HfO2 [Pca21], vacancy of Hf, charge -1, spin 1/2, about C1 symmetry, nucleus: Hf with 7 O at 2.02 to 2.40 Å, 2.4 Å from the atom with the most spin / PBEsol on HSE06 geometries (remark: the state is in doubt; the electron may be partly the host's own; the isotropic part lacks core polarization) / ¹⁷⁷Hf isotropic hyperfine parameter a_iso: -5.02 MHz / ¹⁷⁷Hf anisotropic hyperfine parameter b (A∥ = a + 2b): 1.40 MHz
hafnium zirconate [Pc, No. 7], missing O atom (VO), polar orthorhombic phase, Hf and Zr in alternate (001) planes, charge -1, spin 1/2, on the O site with 2 Hf and 2 Zr at a mean 2.19 Å, about C1 symmetry, nucleus: Hf with 6 O at 2.04 to 2.23 Å, 3.39 Å from the atom with the most spin / r2SCAN on HSE06 geometries (remark: hardly checked against measurements for such a metal; the isotropic part lacks core polarization) / ¹⁷⁷Hf isotropic hyperfine parameter a_iso: 66.0 MHz / ¹⁷⁷Hf anisotropic hyperfine parameter b (A∥ = a + 2b): 4.87 MHz
hafnium(IV) silicate [I41/amd, No. 141], H at an interstitial site complexed with H at an interstitial site (H_i–H_i), charge -1, spin 1/2, about C2 symmetry, nucleus: Hf with 8 O at 2.11 to 2.31 Å, 3.1 Å from the atom with the most spin, mean of 2 alike / r2SCAN on HSE06 geometries (remark: this charge is never the stable one; the isotropic part lacks core polarization) / ¹⁷⁷Hf isotropic hyperfine parameter a_iso: 6.87 MHz / ¹⁷⁷Hf anisotropic hyperfine parameter b (A∥ = a + 2b): 0.28 MHz